Computed values

SnGe2 (Imma), (110)-oriented surface, H-terminated 11.9 Å slab | optB88-vdW | electron affinity: 4.02 eV
W2SnS4Se2 (Cm), 2D form, N = 2 layers | LDA (remark: doubtful) | VBM depth below vacuum: 5.72 eV
LaRhNiSnSb (P4/nmm), (100)-oriented surface, film thickness 8.8 Å | SevenNet-l3i5 (machine-learned potential) | specific surface energy: 0.87 J m⁻²
Sr2CaPt4Ga3 (P-4m2) | r2SCAN | cell parameter a: 4.324 Å | c-axis lattice parameter: 11.25 Å